First-principles data

Pt₂PdSe₆ (P-31m) (P-31m order with 33% unlike pairs) was studied in optB88-vdW (remark: doubtful: it includes the strain energy of another functional's geometry), where its energy relative to the P-31m order with 67% unlike pairs equals 2.570 meV/atom.
Li₂TeCl₆ (P-31c) was studied in rev-vdW-DF2, where its energy relative to the P-31m order with 67% unlike pairs equals -0.682 meV/atom.
Within optB86b-vdW, HfZr₂Se₆ (P-31c) (remark: doubtful: it includes the strain energy of another functional's geometry) is found to have an energy relative to the P-31m order with 67% unlike pairs of 0.002 meV/atom.
TiSn₂O₆ (P-31c) was studied in MN15 (remark: doubtful: it includes the strain energy of another functional's geometry), where its energy relative to the P-31m order with 67% unlike pairs equals -58.82 meV/atom.